Computed values

Formula & System & Method & Remark & Result \\
\hline
SiH2I2* on Ni/Si-terminated NiSi(111) with Si* preadsorbed at 2.6 nm⁻² & surface cell area 1.16 nm² & RPBE//rev-vdW-DF2 & the same calculation in rev-vdW-DF2 missed its lab check on clean surfaces & adsorption energy (negative if bound) 0.28 eV \\
F on O's site in amorphous In-Ga oxide (In:Ga = 1:5) & at an O site originally bonded to Ga at 1.84 Å, Ga at 1.84 Å, Ga at 1.92 Å & DD-PBE0 & a learned potential made the glass; not checked against measurements; one site in one model & reaction energy of filling the O vacancy (negative if favourable) (from ½F2, charge 0 when empty and +1 when filled, Fermi level at the conduction band minimum) -3.03 eV; reaction energy of filling the O vacancy (negative if favourable) (from ½F2, charge +2 when empty and +1 when filled, Fermi level at the conduction band minimum) -5.78 eV \\